Simulation summary

optB88-vdW predicts that the Zr_Ti defect in TiNbH4 (space group R-3m, #166) (site fraction 1/4) (remark: doubtful: it includes the strain energy of another functional's geometry) has an energy of substitution of -0.07 eV.
PET-OMat-S (machine-learned potential) gives the (001) surface of rock-salt TiN (space group Fm-3m) (4.2 Å film) a surface energy of 1.21 J m-2.
HSE06@PBE predicts that a (010)-oriented Cd3SSe2 surface (space group Imm2, #44) (film thickness 12.7 Å) has a theoretical Eg^dir of 2.053 eV.
r2SCAN+SOC predicts that a (100)-oriented ZrTiN surface (space group Cmmm, #65) (film thickness 6.9 Å) (remark: doubtful: it includes the strain energy of another functional's geometry) has a surface energy of 2.07 J m-2.
LDA predicts that the Ge_Al defect (site 2 of 4) in YGaAl4N6 (space group Cm, #8) (site fraction 1/8) (remark: doubtful: it includes the strain energy of another functional's geometry) has an energy of substitution of 4.22 eV.
GGA-PBE predicts that Ga2Al4SbPAs4 (space group C222, #21) has an average distance between Sb and its 4 nearest neighbours of 2.636 Å.
GGA-PBEsol gives a (11-20)-oriented MgCdZn2S4 surface (space group R3m, #160) (film thickness 9.8 Å) an E_vac − E_CBM of 3.76 eV.
MACE-MPA-0 (machine-learned potential) predicts that the Hg_Ga defect in GaAlAsSb (space group Pmm2, #25) (site fraction 1/8) has an energy of substitution of 0.89 eV.